First-principles data

* orthorhombic ordered Ga$_{0.5}$In$_{0.5}$P$_{0.5}$As$_{0.5}$ [Ima2]: MACE-MPA-0 (machine-learned potential) energy relative to the Pmm2 order 6.598 meV/atom
* tetragonal Hf$_{2}$CN [P4/mmm]: PET-OMat-S (machine-learned potential) energy relative to the Pmm2 order -1.239 meV/atom
* monoclinic ordered TiS$_{0.5}$Se$_{1.5}$ [P2$_{1}$/m]: r2SCAN+rVV10 (remark: doubtful: it includes the strain energy of another functional's geometry) energy relative to the Pmm2 order -4.953 meV/atom
* triclinic NiRhVTa$_{5}$ [P1], P1 order with 50% unlike pairs: PET-OMat-S (machine-learned potential) energy relative to the Pmm2 order -4.617 meV/atom
* orthorhombic ordered InAs$_{0.25}$Sb$_{0.75}$ [Fmm2]: WC (remark: doubtful: it includes the strain energy of another functional's geometry) energy relative to the Pmm2 order -1.768 meV/atom
* orthorhombic ordered Ga$_{0.5}$Al$_{0.5}$As$_{0.25}$Sb$_{0.75}$ [Pmm2], Pm order: DFT-PBEsol energy relative to the Pmm2 order 0.929 meV/atom
* monoclinic ordered Ta$_{0.25}$Nb$_{0.75}$N [C2/m]: rev-vdW-DF2 (remark: doubtful: it includes the strain energy of another functional's geometry) energy relative to the Pmm2 order -0.557 meV/atom
* orthorhombic ordered CdS$_{0.25}$Se$_{0.25}$Te$_{0.5}$ [Fmm2]: PET-OMat-S (machine-learned potential) energy relative to the Pmm2 order -0.837 meV/atom
* orthorhombic ZnBeSeTe [Ima2]: hybrid DFT (HSE06) energy relative to the Pmm2 order 2.480 meV/atom, hole mass (harmonic mean over directions) 0.305 m_e
* monoclinic Sn$_{3}$Ni$_{4}$Sb [Cm]: DFT (LDA) (remark: doubtful: it includes the strain energy of another functional's geometry) energy relative to the Pmm2 order -2.302 meV/atom
* orthorhombic ordered In$_{0.25}$Al$_{0.75}$As [Amm2]: DFT-PBEsol energy relative to the Pmm2 order 6.916 meV/atom
* orthorhombic Zn$_{6}$SSe$_{2}$Te$_{3}$ [Amm2]: r2SCAN+rVV10+SOC (remark: doubtful: it includes the strain energy of another functional's geometry) energy relative to the Pmm2 order 0.547 meV/atom
* orthorhombic MoSi$_{3}$C$_{4}$ [Fmm2], Amm2 order: vdW-DF (remark: doubtful: it includes the strain energy of another functional's geometry) energy relative to the Pmm2 order 73.27 meV/atom
* hexagonal VMo$_{3}$S$_{8}$ [P6$_{3}$/mmc]: HSE12s (remark: doubtful: it includes the strain energy of another functional's geometry) energy relative to the Pmm2 order 7.604 meV/atom
* monoclinic GaAlS$_{2}$Te [Cc]: PET-MAD-S 1.6 (machine-learned potential) energy relative to the Pmm2 order -0.988 meV/atom
* monoclinic BiIn$_{3}$Cu$_{4}$ [C2/m]: DFT-PBEsol (remark: doubtful) energy relative to the Pmm2 order 2.484 meV/atom